DFT results

1. isolated neutral B–Rh atom pair, lowest electronic state found, head-on collision, by centre-of-mass energy: scalar-relativistic r2SCAN (remark: not checked against measurements) minimum interatomic separation R_min in a collision at 1 eV 1.259 angstrom, minimum interatomic separation R_min in a collision at 3 eV 1.218 angstrom, minimum interatomic separation R_min in a collision at 10 eV 1.120 angstrom, minimum interatomic separation R_min in a collision at 30 eV 0.976 angstrom, minimum interatomic separation R_min in a collision at 100 eV 0.781 angstrom, minimum interatomic separation R_min in a collision at 300 eV 0.581 angstrom
2. isolated neutral Cl–Ni atom pair, lowest electronic state found, head-on collision, by centre-of-mass energy: scalar-relativistic r2SCAN (remark: not checked against measurements) minimum interatomic separation R_min in a collision at 1 eV 1.518 angstrom, minimum interatomic separation R_min in a collision at 3 eV 1.457 angstrom, minimum interatomic separation R_min in a collision at 10 eV 1.321 angstrom, minimum interatomic separation R_min in a collision at 30 eV 1.129 angstrom, minimum interatomic separation R_min in a collision at 100 eV 0.883 angstrom, minimum interatomic separation R_min in a collision at 300 eV 0.687 angstrom